r2SCAN+rVV10 gives Ca2HgO2Cl2 (space group C2/m, #12) a formation energy of -2.4 eV per atom.

DFT-r2SCAN predicts that Mn2ON (space group P4/mmm, #123) has a formation energy of -1.2 eV per atom.

DFT-r2SCAN predicts that MgAgAlSb2 (space group P3m1, #156) has a formation energy of -0.1 eV per atom.

DFT-HSE06 gives LiZn2InS4 (space group I-42m) a formation energy of -1.0 eV per atom.

DFT-r2SCAN gives MgZn2-type ScTc2 a formation energy of -0.3 eV per atom.

r2SCAN+rVV10 predicts that Zr5Sb3I (space group P6_3/mcm, #193) has a formation energy of -0.6 eV per atom.

DFT-PBE gives RhAsO (space group P213) a formation energy of -0.8 eV per atom.

DFT-r2SCAN gives PdGe (space group Pm-3m) a formation energy of -0.2 eV per atom.

DFT-r2SCAN predicts that Li5PdSe (space group P4/mmm) has a formation energy of -0.7 eV per atom.

DFT-r2SCAN gives Ga3O3(PO4) (space group R3m, #160) a formation energy of -2.2 eV per atom.

HSE06+D3 gives InSeI (space group Pnma, #62) a formation energy of -0.6 eV per atom.

r2SCANh predicts that LiCa3NbN4 (space group Pnna) has a formation energy of -1.2 eV per atom.

r2SCAN+rVV10 predicts that RbI2O5F (space group Pc, #7) has a formation energy of -0.9 eV per atom.

DFT-r2SCAN gives ScZrH3 (space group P4/nmm, #129) a formation energy of -0.6 eV per atom.

DFT-HSE06 predicts that ordered W0.5Mo0.5Te1.5Se0.5 (space group Pm, #6) has a formation energy of -0.3 eV per atom.

r2SCAN+rVV10 gives Rb2SnBr2Cl2 (space group I4/mmm, #139) a formation energy of -1.7 eV per atom.

r2SCAN+rVV10 predicts that PtRhTe2 (space group R3m) has a formation energy of -0.3 eV per atom.

r2SCAN+D4 predicts that CdZrBr6 (space group P-31c) has a formation energy of -1.4 eV per atom.

DFT-r2SCAN predicts that Ba3Ca2Ge3 (space group I-42m, #121) has a formation energy of -0.6 eV per atom.

DFT-r2SCAN predicts that Th2CoAl3 (space group R-3m) has a formation energy of -0.4 eV per atom.

DFT-r2SCAN predicts that CaY2PtAs3 (space group P6_3/mmc, #194) has a formation energy of -1.4 eV per atom.

rev-vdW-DF2 gives CaPbSe2 (space group R-3m, #166) a formation energy of -1.3 eV per atom.

DFT-PBEsol gives CaMgAu (space group I4/mmm, #139) a formation energy of -0.6 eV per atom.

DFT-r2SCAN predicts that SrAl2Te4 (space group I422) has a formation energy of -1.0 eV per atom.